BeP2 (P21/c) | r2SCAN meta-GGA | √⟨u_a²⟩ of Be at 298 K 0.083 Å | rms displacement of Be along the b axis at 298 K 0.084 Å | Be c-axis RMS displacement at 298 K 0.082 Å | √⟨u_a²⟩ of P at 298 K 0.071 Å | rms displacement of P along the b axis at 298 K 0.071 Å | P c-axis RMS displacement at 298 K 0.071 Å
BaV(SO4)2 (R-3) | r2SCAN+U | Ba c-axis RMS displacement at 298 K 0.106 Å | r.m.s. amplitude of thermal vibration of Ba transverse to the c-axis at T = 298 K 0.089 Å | V c-axis RMS displacement at 298 K 0.081 Å | r.m.s. amplitude of thermal vibration of V transverse to the c-axis at T = 298 K 0.075 Å | S c-axis RMS displacement at 298 K 0.084 Å | r.m.s. amplitude of thermal vibration of S transverse to the c-axis at T = 298 K 0.074 Å
CaCoOS (P6_3mc, no. 186) | r2SCAN meta-GGA | Ca c-axis RMS displacement at 298 K 0.115 Å | r.m.s. amplitude of thermal vibration of Ca transverse to the c-axis at T = 298 K 0.086 Å | Co c-axis RMS displacement at 298 K 0.091 Å | r.m.s. amplitude of thermal vibration of Co transverse to the c-axis at T = 298 K 0.091 Å | O c-axis RMS displacement at 298 K 0.093 Å | r.m.s. amplitude of thermal vibration of O transverse to the c-axis at T = 298 K 0.095 Å
Zn3Fe8GaO16 (Pm, no. 6) | r2SCAN+U | √⟨u_a²⟩ of Ga at 298 K 0.063 Å | rms displacement of Ga along the b axis at 298 K 0.063 Å | Ga c-axis RMS displacement at 298 K 0.061 Å | √⟨u_a²⟩ of O at 298 K 0.072 Å | rms displacement of O along the b axis at 298 K 0.071 Å | O c-axis RMS displacement at 298 K 0.071 Å
CuNbTe2 (P21/m) | r2SCAN meta-GGA | √⟨u_a²⟩ of Te at 298 K 0.083 Å | rms displacement of Te along the b axis at 298 K 0.084 Å | Te c-axis RMS displacement at 298 K 0.079 Å
Ba2NiRuO6 (R-3m, no. 166) | r2SCAN+U | O c-axis RMS displacement at 298 K 0.099 Å | r.m.s. amplitude of thermal vibration of O transverse to the c-axis at T = 298 K 0.096 Å
KMgTiCl6 (C2/c, no. 15) | r2SCAN+U+rVV10 | √⟨u_a²⟩ of K at 298 K 0.176 Å | rms displacement of K along the b axis at 298 K 0.175 Å | K c-axis RMS displacement at 298 K 0.149 Å | √⟨u_a²⟩ of Mg at 298 K 0.140 Å | rms displacement of Mg along the b axis at 298 K 0.134 Å | Mg c-axis RMS displacement at 298 K 0.200 Å
InOBr (Pmmn, no. 59) | r2SCAN+rVV10 | √⟨u_a²⟩ of Br at 298 K 0.099 Å | rms displacement of Br along the b axis at 298 K 0.200 Å | Br c-axis RMS displacement at 298 K 0.108 Å